r2SCAN-D4//ωB97X-D3(BJ) gives the product complex of the gas-phase protolysis NiCp2 + HI → NiCpI + CpH (triplet) (remark: not checked against measurements) a ΔH(298 K) relative to separated reactants of -41.2 kJ mol⁻¹. ωB97M-V//ωB97X-D3(BJ) predicts that the product complex for the gas-phase ligand-exchange reaction NiCl2 + Al(CH3)3 → Ni(CH3)Cl + Al(CH3)2Cl (triplet) (remark: not checked against measurements) has a ΔH(298 K) relative to separated reactants of -161.2 kJ mol⁻¹. r2SCAN-D4//ωB97X-D3(BJ) gives the reactant adduct in the vapor-phase ligand-exchange step Ti(CH3)Cl3 + BH3 → TiHCl3 + BH2CH3 (singlet) (remark: not checked against measurements) a ΔH(298 K) relative to separated reactants of -67.9 kJ mol⁻¹. PBE0-D3(BJ)//ωB97X-D3(BJ) predicts that the reactant complex of the gas-phase abstraction Ir(MeCp)(chd) + OH → Ir(cyclo[C(CH2)CHCHCHCH])(chd) + H2O (doublet; chd: 1,3-cyclohexadiene) (remark: not checked against measurements) has a ΔH(298 K) relative to separated reactants of -66.1 kJ mol⁻¹.